Formula	Symmetry	Functional	Average electron effective mass [m₀]
TaYBr₄Cl₄	P2, No. 3	DFT (LDA)	1.59
PbSrSi₂O₆	P4/mmm, No. 123	DFT (PBEsol)	0.31
Ca₃As₂O₈	R-3m, No. 166	DFT (PBEsol)	0.43
AlGa₂SbAs₂	Cm, No. 8	DFT (r2SCAN)	0.09